DFT results

- AsCd4Cl2P (Pm), (2,2) superlattice: PBE enthalpy of formation -0.4 eV atom⁻¹
- Cd4SSeTe2 (Pm): PBE cell volume per atom 32 Å3/atom
- Co2Fe2NiPd (P3m1), (1,1) superlattice: PET-OMat-S (machine-learned potential) single-crystal elastic constant C44 41.81 GPa
- HfSi2Ti (P2_1/m): LAK (remark: doubtful: it includes the strain energy of another functional's geometry) enthalpy of formation -0.7 eV atom⁻¹
- SSeTi, free-standing 2D crystal, bilayer, one layer rotated by 180°, Se directly above S: vdW-DF-cx calculated band gap 0.0 eV
- TaWGeSi3 (Cm): r2SCAN cell volume per atom 14 Å3/atom
- InGa2AlAs2P2 (Pm), 1 + 1 superlattice: HSE06@PBE calculated band gap 1.2 eV
- Mg2S3TeZn2 (Pmm2): PBE+D3(BJ) average electron effective mass 0.19 m_e
- FeNiPdPt (Pmmm): EAM (force field) cell volume per atom 13 Å3/atom
- Li2AgAuPd2O4 (Pmm2), 2 + 2 superlattice: LDA (remark: doubtful: it includes the strain energy of another functional's geometry) enthalpy of formation -0.9 eV atom⁻¹
- SnS2, sheet: HSE06@PBE E_vac − E_VBM 7.3 eV
- molybdenum ditelluride, free-standing 2D crystal, bilayer, parallel stacking, Te over Te: HSE06 calculated direct band gap 1.622 eV
- silicon ditelluride, free-standing 2D crystal, bilayer, parallel stacking, Te over Si: PBEsol DOS within ~0.2 eV of EF 0.476 states/eV per atom
- GaInSe2, free-standing 2D crystal, 2L, θ = 180°, Se atop Se: PBE0@PBE (remark: doubtful) electron affinity (EA) 4.0 eV
- N3Nb2Ta (Cm): LDA DOS within ~0.4 eV of EF 0.112 states/eV per atom
- Al2AsSb (R3m): PBE cell volume per atom 27 Å3/atom
- BrClCuLi (Pm), (1,1) superlattice: PBEsol Voigt–Reuss–Hill shear modulus 8.53 GPa, E_Hill 23.73 GPa, highest Gamma-point phonon wavenumber of the calculated cell 379.1 1/cm, Poisson's ratio (Voigt–Reuss–Hill average) 0.391, polycrystalline P-wave velocity 3.604 km/s, shear sound speed (polycrystalline) 1.525 km/s
- CuNiPt (P3m1): r²SCAN+rVV10 total magnetic moment per atom 0.3 μ_B/atom
- BiGeSbTe4, free-standing 2D crystal, 180°-twisted bilayer with Te directly above non-interfacial Te: rev-vdW-DF2 (remark: doubtful) electron affinity (EA) 5.3 eV
- Fe2SbSe (P-6m2): LDA total magnetic moment per atom 0.6 μ_B/atom
- MoSe2, sheet, two layers, turned 180°, Se over a hollow: PBE+D3(BJ) lattice parameter a 3.281 Å, mean NN distance 2.527 Å, out-of-plane distance between the outermost atoms 9.783 Å, vertical separation of the two layer centers 6.434 Å
- SSeTe2VW (P3m1), (1,1) superlattice: vdW-DF-C09 total magnetic moment per atom 0.1 μ_B/atom
- SnZnTe2, sheet, two layers, parallel, Te over Zn: r²SCAN+D3(BJ) interlayer binding energy Eb of the two sheets 0.257 J/m²
- LiMgAs (P4/nmm): PBEsol enthalpy of formation -0.7 eV atom⁻¹